DFT results

With r2SCAN+rVV10, we obtain for a 5-atom Au cluster on the bare α-Al2O3(0001) surface (lowest-energy 2D structure, lying flat) (remark: the flat form isn't level) a smallest Au-Au separation within the cluster of 2.56 Å, a d_min(O_surf) of 2.24 Å, a net atomic charge summed over the cluster, Bader method of -0.40 e, a net spin magnetization of the cluster by Hirshfeld partitioning of 0.7 Bohr magnetons and a cluster/support interaction energy with the isolated cluster kept at its adsorbed geometry (positive for attraction) of 4.21 eV.
Calculations on the gas-phase reaction CrF4 → CrF3 + F with PBE0-D3(BJ) yield a ΔH_diss(298 K) of the bond of 357.8 kJ/mol and a reaction entropy at a temperature of 298 K and a pressure of 1 bar of 148 J/(mol K).
Calculations on a neutral Fe atom interacting with a neutral Nb atom in vacuum (zero of energy at infinitely separated atoms, lowest electronic state obtained) with scalar-relativistic CCSD(T) (remark: not checked against measurements) yield an interaction energy at a separation of 1.8 Å of -1.790 eV.
Calculations on a neutral B atom interacting with a neutral Cd atom in vacuum (lowest-lying state found, classical elastic scattering, repulsive part of the interaction, B initially at rest, vs. Cd lab kinetic energy) with scalar-relativistic r2SCAN (remark: not checked against measurements) yield a stopping cross section due to elastic nuclear collisions at 1140 eV of 452 eV Å², a stopping cross section due to elastic nuclear collisions at 3420 eV of 778 eV Å², a stopping cross section due to elastic nuclear collisions at 11399 eV of 1200 eV Å² and a stopping cross section due to elastic nuclear collisions at 34197 eV of 1540 eV Å².
With r2SCAN+rVV10, we obtain for SiMe3Cl adsorbed on aminated monoclinic HfO2(001), with 3.8 bridging NH2 and 3.8 bridging OH per nm² (intact molecule, surface coverage 0.95 nm^-2) (remark: the surface is metastable, as it has a lower form; at best metastable, as a reacted form is lower in r2SCAN+rVV10) an E_def(surface) of 0.02 eV, an energy cost of distorting the adsorbate from its free geometry to its adsorbed geometry of 0.02 eV, an adsorbate-slab interaction energy, excluding deformation energies of -0.58 eV and an Ec^nl contribution to E_ads of -0.35 eV.
With scalar-relativistic r2SCAN, we obtain for a neutral He atom interacting with a neutral Kr atom in vacuum (energy: CM frame, scattering: classical, potential: repulsive part, state: lowest found) (remark: this method missed its lab check on noble gases' repulsion below 80 eV) a MTCS at 100 eV of 1.64 Å², a MTCS at 300 eV of 0.764 Å², a MTCS at 1000 eV of 0.277 Å² and a MTCS at 3000 eV of 0.0969 Å².
Calculations on P42/nmc-phase Hf0.5Zr0.5O2 with 6.25% Al and 6.25% Ga cation substitution, compensated by vacancies on 3.12% of the O sites (unstressed, disorder represented by a single Hf14Zr14Al2Ga2O62 quasirandom cell) with hybrid DFT (HSE06) (remark: not checked against measurements; the tetragonal cell is distorted, and is tetragonal only on average) yield a min(apc, bpc, cpc) of 5.038 Å, a length of the middle pseudocubic axis of 5.085 Å and a longest pseudocubic lattice parameter of 5.224 Å.
Calculations on interstitial O in amorphous In-Ga oxide (In:Ga = 2:1) (at a site where it rests at charge 0 as a peroxide ion, with O bonded to In at 2.12 Å, In at 2.19 Å, and O bonded to In at 2.22 Å, In at 2.25 Å, In at 2.35 Å) with HISS (remark: a learned potential made the glass; not checked against measurements, and a related check on crystals missed; one site in one model) yield a (0/-2) defect level below the bottom of the conduction band of 1.18 eV and a (0/-2) defect level above the top of the valence band of 2.32 eV.
Calculations on wurtzite Al0.67Sc0.33N with Hf on 2.08% of the cation sites and C on 2.08% of the anion sites (stress-free, one quasi-random Al31Sc16HfCN47 cell) with DFT (PBEsol) yield an ε⊥^S (static, E ⊥ c) of 10.22 and a static dielectric tensor component ε33 at fixed strain of 15.02.
Calculations on a shorted capacitor of polar (Pca21) Hf0.5Zr0.5O2 (001) between Mo(110) electrodes (8 cation planes thick, ordered alloy, bcc Mo strained to fit the film, abrupt single-domain model, polarization counted from cubic fluorite, with Al in place of all the outermost cations and 1/2 O removed for each outermost cation at its top interface, polarized away from the top interface, at the interface that the polarization points toward) with r2SCAN+rVV10 (remark: not checked against measurements; the film reconstructed here) yield an areal density of O(film)–Mo(electrode) contacts of 12.6 per nm², a min. contact length (film O to electrode Mo) of 2.08 Å, an average O–Mo contact length (O in the film, Mo in the electrode) of 2.18 Å, an areal density of Zr(film)–Mo(electrode) contacts of 13.9 per nm², a min. contact length (film Zr to electrode Mo) of 2.80 Å and an average Zr–Mo contact length (Zr in the film, Mo in the electrode) of 3.19 Å.
With rev-vdW-DF2, we obtain for the reaction Ru(cymene)* + O* → Ru* + cyclo[C(CH(CH3)2)CH(O)CHC(CH3)CHCH]* on Ru(0001) (cymene: p-cymene) (remark: this method missed its lab check; the saddle is only one stage's, and another may be higher; DFT didn't follow the whole path) an activation barrier from reactants adsorbed at infinite separation of 2.10 eV.
Calculations on the (111) face of rhodium with one zinc atom incorporated substitutionally in its first atomic layer with RPBE on rescaled rev-vdW-DF2 geometries (remark: the same calculation in rev-vdW-DF2 missed its lab check on pure metals) yield an E_f(Zn_Rh) with respect to solid Zn and Rh of -0.95 eV and an energy of segregation from the corresponding site 4.3 Å deep to this site (negative if favorable) of -0.66 eV.
With HSE06+rVV10 on r2SCAN+rVV10 geometries, we obtain for isolated Sn atom on free-standing monolayer h-BN with a 55-77 Stone-Wales defect (landing site when arriving from above, periodic 72-atom sheet) (remark: the atom heals the defect) a HOMO energy relative to the vacuum level on the atom's side of -5.67 eV and a lowest unoccupied level relative to vacuum on the atom side of -2.38 eV.
With LC-ωPBE-D3(BJ)/SMD//B3LYP-D4, we obtain for the Si–H bond-breaking step for Si(OSiH3)3-H + H3PO4 in aqueous solution (Si native oxide cluster model) (3 additional explicit water molecules, 1 M etchant, associative mechanism) (remark: this method missed its lab check) a Δ‡G at 25 °C (greatest increase from the reactants or any preceding local minimum) of 106.2 kJ/mol and a log10 of the reaction rate per bond in 1/s from the Eyring equation at 25 °C with 1 M etchant of -5.8.
With rev-vdW-DF2, we obtain for the reaction Ta((CH3)3CN)* → TaN* + CH3C(CH3)CH3* on N-terminated ε-TaN(10-11) (remark: this method missed its lab check; a lower path, on which other bonds change too, may exist; the barrier may be too low, as DFT didn't follow the whole path) a barrier height from the adsorbed reactant to the transition state of 1.22 eV.
Calculations on the (011) surface of HfSi [Pnma] (outer planes as cut: Hf2/Hf2/Si2/Si2 at depths of 0.0/0.8/1.6/2.2 Å, axes: 6.9 × 3.8 × 5.2 Å) with r2SCAN+rVV10//rev-vdW-DF2 (remark: not checked against measurements) yield a surface formation energy (at mid-range chemical potentials) of 3.21 J m-2.
Calculations on an O atom (bonded to 1 In, 1 Ga and 2 Zn; to 1 Ga and 2 Zn without the defect; 3.29 Å from the defect) at an O vacancy (charge 0; the missing O was bonded to 1 In, 1 Ga and 1 Zn; nearest metals Ga at 1.4 Å, Zn at 1.5 Å, In at 2.8 Å, Ga at 3.3 Å and Zn at 3.5 Å) in non-crystalline In–Ga–Zn oxide with [In]:[Ga]:[Zn] = 1:1:4 with HSE06 on r2SCAN geometries (remark: such values missed their lab check; a learned potential made the glass) yield a ¹⁷O C_Q of -3.28 MHz.
With HSE06 (relaxed in HSE06), we obtain for H interstitial defect in amorphous InGaZnO4 (average over samples) (remark: a learned potential made the glass; the activation energy is too high, to judge by measurements) a minimax barrier for long-range diffusion starting at the lowest-energy site, charge state +1 of 1.39 eV.
Calculations on the gas-phase dissociation MoOF4 → MoOF3 + F with ωB97M-V//ωB97X-D3(BJ) (remark: not checked against measurements) yield a ΔE_diss(0 K) of 4.26 eV.
Calculations on one triplet O2 molecule in p-OSG (SiCOH) with 2 CH3 per 3 Si (cell composition Si27C18O45H54) with PBE0-D3(BJ) on r2SCAN+rVV10 geometries (remark: not checked against measurements; the glass is a bond-switching model; the search can miss sites where the gas takes an electron or reacts) yield an incorporation energy at the lowest-energy site (relative to the isolated gas species, negative if bound, median of 5 supercells) of -0.16 eV.
With RPBE//rev-vdW-DF2, we obtain for rhombohedral aluminum carbide (remark: not checked against measurements) a ΔHf(298 K), harmonic approximation of -0.095 eV atom⁻¹.
With LAK on r2SCAN geometries, we obtain for an O atom (bonded to 2 In and 2 Zn at 2.01 to 2.30 Å) in non-crystalline In–Ga–Zn oxide with [In]:[Ga]:[Zn] = 2:1:3 (undefected host, quenched structure no. 1) (remark: such values missed their lab check; a learned potential made the glass) a ¹⁷O C_Q of -1.83 MHz.
With r2SCAN-D4//ωB97X-D3(BJ), we obtain for the gas-phase dissociation Mo(NtBu)2(OH)2 → Mo(NtBu)2(OH) + OH (remark: not checked against measurements) a ΔE_diss(0 K) of 4.42 eV.
Calculations on the etch step Cl2(g) → Cl (on a further Si) + Cl (on a further Si), with the surface's Si-Si parted (the first reaction of Cl2 near the C-Si back bond of (*Si)2CCl2; once the site has reacted with 1 Cl2; C in place of the reacting Si atom) on Cl-terminated Si(100)-(2×1) (one Cl per dimer atom) (A_cell = 1.18 nm²) with r2SCAN+rVV10 (remark: includes the strain of a crowded layer) yield a TS bond distance of the Cl–Cl bond cleaved in the reaction of 2.09 Å.